Computed values

| Formula | Symmetry | System | Theory | Average displacement of first-nearest-neighbor atoms away from the defect site [Å] | Displacement d_max of the most displaced host atom [Å] |
|---|---|---|---|---|---|
| cubic K3Sb | Fm-3m | neutral K vacancy (next to 8 K), 32-atom cell | PBEsol | -0.268 | 0.268 |
| BiScSTe2 | R3m | neutral Bi vacancy (site 1 of 2), 30-atom cell | PBE+D3(BJ) | -0.496 | 2.554 |
| ordered Hf0.2Zr0.6Ti0.2N | R3m | neutral N vacancy (site 2 of 5), 40-atom cell | LDA | 0.063 | 0.099 |
| ordered YGa0.5In0.5N2 | R-3m | neutral In vacancy, 32-atom cell | r²SCAN | 0.122 | 0.122 |
| Cd5S2Se2Te | I-4m2 | neutral Cd vacancy (next to 4 S), 30-atom cell | PBEsol | -0.032 | 0.191 |
| stannite-type Cu2HgSnSe4 | - | neutral Cu vacancy, 32-atom cell | r²SCAN | -0.069 | 0.134 |
| WZ InP | - | neutral P vacancy, 36-atom cell | PBE | -0.159 | 0.330 |
| ordered ZnS0.6Se0.2Te0.2 | Imm2 | neutral Se-on-S antisite (site 2 of 3), 30-atom cell | r²SCAN | 0.087 | 0.088 |
| ordered Al0.75In0.25Sb | P-43m | neutral Al-on-In antisite, 32-atom cell | PBE | -0.125 | 0.125 |
| CuPt-type In0.5Al0.5P | - | neutral P vacancy (next to 1 Al and 3 In), 28-atom cell | PBEsol | -0.233 | 0.450 |
| Pd2Au | Immm | neutral Pd-on-Au antisite, 27-atom cell | PBEsol | -0.013 | 0.015 |
| ordered Sb2Se1.5Te1.5 | P-1 | neutral Se vacancy (3-fold site), 30-atom cell | r²SCAN+D3(BJ) | -0.155 | 0.509 |
| ZnGeN2 | R-3m | neutral N vacancy, 28-atom cell | r²SCAN | -0.060 | 0.219 |
| YPtIn | P31m | neutral Pt vacancy (next to 6 In and 3 Y), 27-atom cell | r²SCAN | -0.077 | 0.315 |
| InAlPAs | Pm | neutral In-on-As antisite (site 2 of 3), 24-atom cell | PBE | 0.149 | 0.230 |
| InS | P-6m2 | neutral In vacancy (site 1 of 2), 32-atom cell | PBE+D3(BJ) | -0.381 | 1.522 |
| InAlO3 | R32 | neutral In vacancy, 40-atom cell | PBE | 0.141 | 0.488 |
| ZnSiO3 | C2/m | neutral Zn vacancy, 30-atom cell | PBEsol | 0.118 | 0.252 |
| In2GaAl3N6 | Cm | neutral N vacancy (site 3 of 6), 36-atom cell | PBEsol | 0.010 | 0.102 |
| Cd3ZnS2Se2 | P1 | neutral Zn vacancy, 32-atom cell | PBE | 0.017 | 0.210 |
| In2AlN3 | P3m1 | neutral In vacancy (site 3 of 4), 36-atom cell | r²SCAN | 0.147 | 0.186 |
| SnGe3Si8 | P3m1 | neutral Ge vacancy (site 3 of 3), 36-atom cell | PBE | -0.344 | 0.624 |
| Ga2AlAs3 | P3m1 | neutral Ga-on-As antisite (next to 1 Al and 3 Ga), under +3% of biaxial strain in the (0001) plane ({111} on the underlying cubic axes), 24-atom cell | PBEsol | 0.013 | 0.070 |
| GeBi2Sb2Te7 | P3m1 | neutral Te-on-Bi antisite (site 2 of 2), 36-atom cell | rVV10 | -0.032 | 0.059 |